Crystal	expt.	Method	Calculated energy band gap [eV]
orthorhombic lanthanum gallium oxide	band gap = 4.4 eV (orthorhombic perovskite)	HSE06	5.45